DFT (r2SCAN) predicts that GdSnTaO$_6$ in #14 has a formation energy from the elements of -2.92 eV/atom.
DD-r2SCANH with spin-orbit coupling predicts that Ba$_2$Sn$_3$O$_8$ in #12 has a calculated bandgap of 5.20 eV.
hybrid DFT (HSE06) gives RbCdAs in #129 a calculated direct gap E$_g$^dir of 0.81 eV.
r2SCAN+rVV10 gives GdAg$_4$Cu$_4$In$_3$Ga$_4$TeSe$_{15}$ in #1 a mass density of 5.87 g/cm^3, an energy above the lowest-energy combination of other phases of 51 meV/atom and a cohesive energy per atom of 3.59 eV/atom.